Calculated properties

1. lead bismuth telluride Pb13Bi10Te15 (C2/m), (100)-oriented surface: r2SCAN+rVV10 E_surf 0.33 J m⁻²
2. defect chalcopyrite CdIn2Te4 (I-4): HSE06 calculated Eg (direct) 1.67 eV [experiment: smallest direct gap = 1.25 eV (293 K, unpolarized, optical absorption)]
3. Al3Be2Li3S10Zn2 (Pna2_1): r2SCAN, without spin-orbit coupling, over all directions electron band mass 0.42 m₀
4. RbKCuTaSe4 (F222): HSE06 calculated bandgap 2.87 eV
5. orpiment (As2S3) (P2_1/c), (010)-oriented surface, against: CdTe: band alignment in G0W0 (on r2SCAN's bands) G0W0 ionization potential 6.61 eV, G0W0 electron affinity 3.95 eV, G0W0 conduction band offset relative to CdTe for the most stable surface 0.54 eV, G0W0 valence band offset (hole barrier) from CdTe at the most stable surface 0.33 eV, limiting energy barrier from CdTe calculated with one-shot GW 0.33 eV
6. potassium tungsten nitride KW7N12 (P-31m): BEEF-vdW volumetric mass density 9.27 g/cc, E_compound − E_competing phases 180 meV/atom, total density of states (TDOS) at EF 0.51 per eV per atom
7. cobalt telluride CoTe3 (P2/m), (001)-oriented surface, spin polarisation off: r2SCAN+rVV10 E_surf 0.32 J m⁻²
8. tantalum niobium oxide TaNb38O40 (P1), neutral O vacancy (V_O), in the oxygen-rich limit: r2SCAN formation enthalpy 1.22 eV
9. Au2ScInO4 (R-3m): r2SCAN+rVV10 heat of formation -1.82 eV per atom
10. Bi3CuO16TeW3 (P1): r2SCAN net magnetization 0.00 Bohr magnetons per atom
11. Mo4P5 (I41md): r2SCAN net magnetization 0.00 Bohr magnetons per atom
12. O12Sb4SrTl2 (R-3): r2SCAN+rVV10 calculated bandgap 2.91 eV
13. cadmium aluminum sulfide Cd5Al4S11 (C2): r2SCAN+rVV10 calculated Eg (direct) 2.44 eV
14. Ti-Cu-Sn compound Ti3Cu4Sn4 (P-43m): r2SCAN calculated Eg (direct) 0.45 eV
15. thallium indium phosphide TlInP2 (P-4m2): HSE06 calculated bandgap 0.43 eV
16. RaAg2GeS4 (I222): r2SCAN+rVV10 volumetric mass density 5.51 g/cc, E_compound − E_competing phases -28 meV/atom, cohesive energy Ec 3.96 eV per atom